First-principles data

Calculations on thallium silver copper telluride (Tl₂AgCuTe₂) [#31] with r²SCAN with spin-orbit coupling yield a spin splitting at the valence edge in r2SCAN of 25 meV, a spin splitting at the conduction edge in r2SCAN of 6 meV, a Rashba coefficient of the conduction edge in r2SCAN of 0.53 eV Å, a share of the conduction edge's spins on one axis in r2SCAN of 98 % and an overall share of the conduction edge's spins on one axis in r2SCAN of 98 %. With r²SCAN with spin-orbit coupling, we obtain for calcium copper phosphide (CaCuP) [#194] a spin splitting at the valence edge in r2SCAN of 0.000 meV, a Rashba coefficient of the valence edge in r2SCAN of 0.00 eV Å, a spin splitting at the conduction edge in r2SCAN of 0.000 meV, a Rashba coefficient of the conduction edge in r2SCAN of 0.00 eV Å and a valley splitting of the valence edge in r2SCAN of 0.000 meV. Calculations on Hg3Te2I2 [I213] with r²SCAN with spin-orbit coupling yield a spin splitting at the valence edge in r2SCAN of 37 meV, a spin splitting at the conduction edge in r2SCAN of 3 meV and a valley splitting of the valence edge in r2SCAN of 37 meV. With r²SCAN with spin-orbit coupling, we obtain for copper tungsten oxide (Cu₂WO₄) [#42] a spin splitting at the valence edge in r2SCAN of 21 meV, a Rashba coefficient of the valence edge in r2SCAN of 0.52 eV Å, a share of the valence edge's spins on one axis in r2SCAN of 89 %, an overall share of the valence edge's spins on one axis in r2SCAN of 89 % and a spin splitting at the conduction edge in r2SCAN of 221 meV. With r²SCAN with spin-orbit coupling, we obtain for LiGeIrO4 [Imma] a spin splitting at the valence edge in r2SCAN of 0.000 meV, a Rashba coefficient of the valence edge in r2SCAN of 0.00 eV Å, a spin splitting at the conduction edge in r2SCAN of 0.000 meV, a Rashba coefficient of the conduction edge in r2SCAN of 0.00 eV Å and a valley splitting of the valence edge in r2SCAN of 0.000 meV. Calculations on LaPTe [#11] with r²SCAN with spin-orbit coupling yield a spin splitting at the valence edge in r2SCAN of 0.000 meV, a Rashba coefficient of the valence edge in r2SCAN of 0.00 eV Å, a spin splitting at the conduction edge in r2SCAN of 0.000 meV, a Rashba coefficient of the conduction edge in r2SCAN of 0.00 eV Å and a valley splitting of the valence edge in r2SCAN of 0.000 meV. Calculations on half-Heusler IrSnTa with r²SCAN with spin-orbit coupling yield a spin splitting at the valence edge in r2SCAN of 65 meV, a Rashba coefficient of the valence edge in r2SCAN of 0.40 eV Å, a spin splitting at the conduction edge in r2SCAN of 0.000 meV, a Rashba coefficient of the conduction edge in r2SCAN of 0.00 eV Å and a valley splitting of the valence edge in r2SCAN of 0.000 meV. With r²SCAN with spin-orbit coupling, we obtain for Ac₂BiBr₃O₃ [#12] a spin splitting at the valence edge in r2SCAN of 0.000 meV, a Rashba coefficient of the valence edge in r2SCAN of 0.00 eV Å, a spin splitting at the conduction edge in r2SCAN of 0.000 meV, a Rashba coefficient of the conduction edge in r2SCAN of 0.00 eV Å and a valley splitting of the valence edge in r2SCAN of 0.000 meV. Calculations on Zn2Hf3Ta2O13 [P1] with r²SCAN with spin-orbit coupling yield a spin splitting at the valence edge in r2SCAN of 2 meV, a Rashba coefficient of the valence edge in r2SCAN of 0.04 eV Å, a spin splitting at the conduction edge in r2SCAN of 21 meV and a valley splitting of the valence edge in r2SCAN of 0.000 meV. With r²SCAN with spin-orbit coupling, we obtain for cesium scandium selenide (CsScSe₂) [#194] a spin splitting at the valence edge in r2SCAN of 0.000 meV, a Rashba coefficient of the valence edge in r2SCAN of 0.00 eV Å, a spin splitting at the conduction edge in r2SCAN of 0.000 meV, a Rashba coefficient of the conduction edge in r2SCAN of 0.00 eV Å and a valley splitting of the valence edge in r2SCAN of 0.000 meV. Calculations on strontium rhodium hydride (Sr₂RhH₅) [#107] with r²SCAN with spin-orbit coupling yield a spin splitting at the valence edge in r2SCAN of 6 meV, a spin splitting at the conduction edge in r2SCAN of 1 meV, a Rashba coefficient of the conduction edge in r2SCAN of 0.08 eV Å, a share of the conduction edge's spins on one axis in r2SCAN of 50 % and an overall share of the conduction edge's spins on one axis in r2SCAN of 50 %. Calculations on Bi3SbI2Br2 [Cm] with r²SCAN with spin-orbit coupling yield a spin splitting at the valence edge in r2SCAN of 17 meV, a Rashba coefficient of the valence edge in r2SCAN of 0.77 eV Å, a share of the valence edge's spins on one axis in r2SCAN of 91 %, a spin splitting at the conduction edge in r2SCAN of 40 meV and a Rashba coefficient of the conduction edge in r2SCAN of 1.35 eV Å. Calculations on BiITe [#156] with r²SCAN with spin-orbit coupling yield a spin splitting at the valence edge in r2SCAN of 213 meV, a Rashba coefficient of the valence edge in r2SCAN of 2.27 eV Å, a share of the valence edge's spins on one axis in r2SCAN of 50 %, an overall share of the valence edge's spins on one axis in r2SCAN of 50 % and a spin splitting at the conduction edge in r2SCAN of 284 meV. Calculations on thallium hafnium fluoride (Tl₂HfF₆) [#164] with r²SCAN with spin-orbit coupling yield a spin splitting at the valence edge in r2SCAN of 0.000 meV, a Rashba coefficient of the valence edge in r2SCAN of 0.00 eV Å, a spin splitting at the conduction edge in r2SCAN of 0.000 meV, a Rashba coefficient of the conduction edge in r2SCAN of 0.00 eV Å and a valley splitting of the valence edge in r2SCAN of 0.000 meV. Calculations on PtS₂Se₂Zr [#166] with r²SCAN with spin-orbit coupling yield a spin splitting at the valence edge in r2SCAN of 0.000 meV, a Rashba coefficient of the valence edge in r2SCAN of 0.00 eV Å, a spin splitting at the conduction edge in r2SCAN of 0.000 meV, a Rashba coefficient of the conduction edge in r2SCAN of 0.00 eV Å and a valley splitting of the valence edge in r2SCAN of 0.000 meV. Calculations on TlNbO3 [Ima2] with r²SCAN with spin-orbit coupling yield a spin splitting at the valence edge in r2SCAN of 11 meV, a spin splitting at the conduction edge in r2SCAN of 0.000 meV, a Rashba coefficient of the conduction edge in r2SCAN of 0.05 eV Å and a valley splitting of the valence edge in r2SCAN of 11 meV. With r²SCAN with spin-orbit coupling, we obtain for CdO₇S₂ [#4] a spin splitting at the valence edge in r2SCAN of 1 meV, a Rashba coefficient of the valence edge in r2SCAN of 0.03 eV Å, a spin splitting at the conduction edge in r2SCAN of 0.000 meV, a Rashba coefficient of the conduction edge in r2SCAN of 0.00 eV Å and a valley splitting of the valence edge in r2SCAN of 0.000 meV. Calculations on AuClHgS [#57] with r²SCAN with spin-orbit coupling yield a spin splitting at the valence edge in r2SCAN of 0.000 meV, a Rashba coefficient of the valence edge in r2SCAN of 0.00 eV Å, a spin splitting at the conduction edge in r2SCAN of 0.000 meV, a Rashba coefficient of the conduction edge in r2SCAN of 0.00 eV Å and a valley splitting of the valence edge in r2SCAN of 0.000 meV. With r²SCAN with spin-orbit coupling, we obtain for Ag₂S₃Te [#36] a spin splitting at the valence edge in r2SCAN of 0.000 meV, a Rashba coefficient of the valence edge in r2SCAN of 0.03 eV Å, a spin splitting at the conduction edge in r2SCAN of 109 meV, a Rashba coefficient of the conduction edge in r2SCAN of 0.71 eV Å and a share of the conduction edge's spins on one axis in r2SCAN of 92 %. With r²SCAN with spin-orbit coupling, we obtain for rubidium rhenium oxide (RbReO₄) [#88] a spin splitting at the valence edge in r2SCAN of 0.000 meV, a Rashba coefficient of the valence edge in r2SCAN of 0.00 eV Å, a spin splitting at the conduction edge in r2SCAN of 0.000 meV, a Rashba coefficient of the conduction edge in r2SCAN of 0.00 eV Å and a valley splitting of the valence edge in r2SCAN of 0.000 meV. With r²SCAN with spin-orbit coupling, we obtain for Tl3SbS3 [R3m] a spin splitting at the valence edge in r2SCAN of 0.000 meV, a Rashba coefficient of the valence edge in r2SCAN of 0.02 eV Å, a spin splitting at the conduction edge in r2SCAN of 496 meV and a valley splitting of the valence edge in r2SCAN of 0.000 meV. Calculations on BF₄Tl [#141] with r²SCAN with spin-orbit coupling yield a spin splitting at the valence edge in r2SCAN of 0.000 meV, a Rashba coefficient of the valence edge in r2SCAN of 0.00 eV Å, a spin splitting at the conduction edge in r2SCAN of 0.000 meV, a Rashba coefficient of the conduction edge in r2SCAN of 0.00 eV Å and a valley splitting of the valence edge in r2SCAN of 0.000 meV. Calculations on lanthanum titanium tantalum oxide (LaTiTaO₆) [#5] with r²SCAN with spin-orbit coupling yield a spin splitting at the valence edge in r2SCAN of 19 meV, a spin splitting at the conduction edge in r2SCAN of 8 meV, a Rashba coefficient of the conduction edge in r2SCAN of 0.07 eV Å, a share of the conduction edge's spins on one axis in r2SCAN of 100 % and an overall share of the conduction edge's spins on one axis in r2SCAN of 81 %. Calculations on copper gallium aluminum selenide (Cu₂GaAlSe₄) [#7] with r²SCAN with spin-orbit coupling yield a spin splitting at the valence edge in r2SCAN of 3 meV, a Rashba coefficient of the valence edge in r2SCAN of 0.15 eV Å, a share of the valence edge's spins on one axis in r2SCAN of 54 %, an overall share of the valence edge's spins on one axis in r2SCAN of 53 % and a spin splitting at the conduction edge in r2SCAN of 0.000 meV.